Simulation summary

β-Si3N4(0001) with 6.0 NH2 and 6.0 NH per nm², N atom (in C4H14N3Zr; bonded to 2 H and Zr; accepting an H bond from N) of the adsorbed product of the step N-Zr(NMe2)3* + NH3 → N-Zr(NH2)(NMe2)2* + HNMe2 (earlier: Zr(NMe2)4 binds at N-H and loses NMe2 as HNMe2), coverage 0.67 per nm² by r²SCAN on r²SCAN+rVV10 geometries (remark: the product may have lower forms) -> ground-state Bader charge of N -1.40 e, N Bader charge (core-hole state, incl. hole charge) -1.28 e, Bader electron gain ΔN of the adsorbate in response to core ionization (overestimates the transferred charge) 0.17
GaN, O incorporated on the N sublattice complexed with Mg incorporated on the Ga sublattice, charge 0, atom: N with 3 Ga at 1.91 to 1.92 Å and 1 Mg at 2.01 Å, 2.0 Å from the defect by r2SCAN -> ground-state Bader charge of N -1.73 e, Δq_Bader(N) relative to the pristine bulk -0.12 e
α-cristobalite SiO2(101) with 4.9 single silanols per nm², N atom (in C4H13HfN2O; bonded to 2 C and Hf; one of 2 alike) of the adsorbed product of the step O-Hf(C5H5)(NMe2)2* + H2O → O-Hf(NMe2)2(OH)* + CpH (earlier: HfCp(NMe2)3 binds at O-H and loses NMe2 as HNMe2), coverage 0.61 per nm² by r²SCAN on r²SCAN+rVV10 geometries (remark: the product may have lower forms) -> ground-state Bader charge of N -1.28 e, N Bader charge (core-hole state, incl. hole charge) -1.19 e, Bader electron gain ΔN of the adsorbate in response to core ionization (overestimates the transferred charge) 0.13
clean AlN(10-10) surface, N atom (in C2H6N; bonded to 2 C, and to Al of the surface) of reacted SiMe2(NMe2)2 (split into C4H12NSi (on Al and N) and C2H6N (on Al)), surface coverage 1.08 nm⁻² by r²SCAN on r²SCAN+rVV10 geometries (remark: other products may be lower) -> ground-state Bader charge of N -1.46 e, N Bader charge (core-hole state, incl. hole charge) -1.29 e, Bader electron gain ΔN of the adsorbate in response to core ionization (overestimates the transferred charge) 0.16